Calculated properties

| formula | system | functional | remark | O 1s core ionization energy (relative to the vacuum level of the surface with no adsorbate, calibrated using one experimental peak) [eV] | O 1s BE shift from the substrate signal [eV] |
|---|---|---|---|---|---|
| aminated m-HfO₂(001) (3.8 μ-NH₂ nm⁻², 3.8 μ-OH nm⁻²) | surface O atom (bonded to 2 Hf, and to Mo of the adsorbate; 0.4 Å below the adsorbate-free surface's top heavy atom) beside the adsorbed product of the step N-H* + MoO2Cl2 → N-MoO2Cl* + HCl, adsorbed at an areal density of 0.95/nm² | HSE06 ΔSCF on r2SCAN+rVV10 geometries | its lab check passed, but had no case like this; the surface is metastable, as it has a lower form; the product may have lower forms | 535.06 | 0.37 |
| trimethylsilylated α-cristobalite SiO₂(101) (2.4 OSiMe3/nm², 2.4 OH/nm²) | surface O atom (bonded to Si, and to Si of the adsorbate; 3.3 Å below the adsorbate-free surface's top heavy atom) beside the adsorbed product of the step O-H* + SiMe3(NMe2) → O-SiMe3* + HNMe2, adsorbed at an areal density of 0.61/nm² | HSE06 ΔSCF on r2SCAN+rVV10 geometries | its lab check passed, but had no case like this; one of several forms of this termination; the product may have lower forms | 536.60 | -0.63 |